Simulation summary

C6H3KN2O4 in Cc by r2SCAN+rVV10 → electron occupation of the 3p subshell per potassium atom 6.0, VBM-referenced center of mass of the occupied K 3p partial DOS -10.99 eV, electron occupation of the 2p subshell per carbon atom 2.3, VBM-referenced center of mass of the occupied C 2p partial DOS -5.21 eV, electron occupation of the 2p subshell per oxygen atom 4.7, VBM-referenced center of mass of the occupied O 2p partial DOS -3.02 eV
CaAgSF in P4/nmm by r²SCAN → electron occupation of the 4d subshell per silver atom 9.8, VBM-referenced center of mass of the occupied Ag 4d partial DOS -3.53 eV, electron occupation of the 3p subshell per sulfur atom 5.2, VBM-referenced center of mass of the occupied S 3p partial DOS -2.16 eV, electron occupation of the 2p subshell per fluorine atom 5.8, VBM-referenced center of mass of the occupied F 2p partial DOS -5.28 eV
CsRb2AlBi2 in Ibam by r2SCAN+rVV10 → electron occupation of the 5p subshell per cesium atom 6.0, VBM-referenced center of mass of the occupied Cs 5p partial DOS -10.19 eV, electron occupation of the 4p subshell per rubidium atom 6.0, VBM-referenced center of mass of the occupied Rb 4p partial DOS -12.33 eV, electron occupation of the 3p subshell per aluminum atom 1.9, electron occupation of the 6s subshell per bismuth atom 1.7
C11H10BrN3O in P-1 by r2SCAN+rVV10 → electron occupation of the 2p subshell per nitrogen atom 3.1, VBM-referenced center of mass of the occupied N 2p partial DOS -4.42 eV, electron occupation of the 4p subshell per bromine atom 5.0, VBM-referenced center of mass of the occupied Br 4p partial DOS -2.02 eV
Rb2WO2F4 in C2/m by r²SCAN → electron occupation of the 4p subshell per rubidium atom 6.0, VBM-referenced center of mass of the occupied Rb 4p partial DOS -8.53 eV, electron occupation of the 5d subshell per tungsten atom 3.0, VBM-referenced center of mass of the occupied W 5d partial DOS -4.44 eV, electron occupation of the 2p subshell per oxygen atom 4.9, VBM-referenced center of mass of the occupied O 2p partial DOS -1.03 eV
LaYCu2 in Amm2 by r²SCAN → electron occupation of the 3d subshell per copper atom 9.7, E_F-referenced center of mass of the occupied Cu 3d partial DOS -3.34 eV
VNi14As in P4/mmm by r²SCAN → electron occupation of the 4p subshell per arsenic atom 3.8, E_F-referenced center of mass of the occupied As 4p partial DOS -5.98 eV
Ag3Zr3S8 in R-3m by r²SCAN → electron occupation of the 4d subshell per silver atom 9.7, E_F-referenced center of mass of the occupied Ag 4d partial DOS -3.55 eV, electron occupation of the 4d subshell per zirconium atom 2.6, electron occupation of the 3p subshell per sulfur atom 4.7, E_F-referenced center of mass of the occupied S 3p partial DOS -3.03 eV
Ba4YbRu3O12 in Cm by r²SCAN → electron occupation of the 5p subshell per barium atom 5.9, VBM-referenced center of mass of the occupied Ba 5p partial DOS -12.33 eV, electron occupation of the 5d subshell per ytterbium atom 1.3, VBM-referenced center of mass of the occupied Yb 5d partial DOS -3.94 eV, electron occupation of the 4f subshell per ytterbium atom 13.1, VBM-referenced center of mass of the occupied Yb 4f partial DOS -1.90 eV
TiTa4W in C2/m by r²SCAN → electron occupation of the 3d subshell per titanium atom 2.8, E_F-referenced center of mass of the occupied Ti 3d partial DOS -1.34 eV, electron occupation of the 5d subshell per tantalum atom 4.1, E_F-referenced center of mass of the occupied Ta 5d partial DOS -1.84 eV, electron occupation of the 5d subshell per tungsten atom 5.1, E_F-referenced center of mass of the occupied W 5d partial DOS -1.91 eV
holmium oxide fluoride in R-3m by r²SCAN → electron occupation of the 5d subshell per holmium atom 1.1, VBM-referenced center of mass of the occupied Ho 5d partial DOS -2.58 eV, electron occupation of the 2p subshell per oxygen atom 4.9, VBM-referenced center of mass of the occupied O 2p partial DOS -1.18 eV, electron occupation of the 2p subshell per fluorine atom 5.6, VBM-referenced center of mass of the occupied F 2p partial DOS -4.01 eV
RbLiN2H4S2O6 in P-1 by r²SCAN → electron occupation of the 3p subshell per sulfur atom 1.3, VBM-referenced center of mass of the occupied S 3p partial DOS -6.24 eV, electron occupation of the 2p subshell per oxygen atom 4.9, VBM-referenced center of mass of the occupied O 2p partial DOS -2.69 eV
CuZn3InS5 in P1 by r²SCAN → electron occupation of the 3d subshell per copper atom 9.8, VBM-referenced center of mass of the occupied Cu 3d partial DOS -1.21 eV, electron occupation of the 3d subshell per zinc atom 10, VBM-referenced center of mass of the occupied Zn 3d partial DOS -7.01 eV, electron occupation of the 5s subshell per indium atom 1.0, VBM-referenced center of mass of the occupied In 5s partial DOS -7.39 eV
Ti4ZnSn in Pmmn by r²SCAN → electron occupation of the 3d subshell per titanium atom 3.0, E_F-referenced center of mass of the occupied Ti 3d partial DOS -1.29 eV, electron occupation of the 3d subshell per zinc atom 9.9, E_F-referenced center of mass of the occupied Zn 3d partial DOS -7.33 eV, electron occupation of the 5s subshell per tin atom 1.4, E_F-referenced center of mass of the occupied Sn 5s partial DOS -8.28 eV
Ba2As2Se5 in Ima2 by r2SCAN+rVV10 → electron occupation of the 5p subshell per barium atom 6.0, VBM-referenced center of mass of the occupied Ba 5p partial DOS -12.78 eV, electron occupation of the 4s subshell per arsenic atom 1.8, VBM-referenced center of mass of the occupied As 4s partial DOS -10.39 eV, electron occupation of the 4p subshell per arsenic atom 2.9, electron occupation of the 4p subshell per selenium atom 4.8
KCe(CO3)2 in C2/c by r2SCAN+U → electron occupation of the 2p subshell per carbon atom 1.4, VBM-referenced center of mass of the occupied C 2p partial DOS -7.92 eV, electron occupation of the 2p subshell per oxygen atom 4.7, VBM-referenced center of mass of the occupied O 2p partial DOS -5.07 eV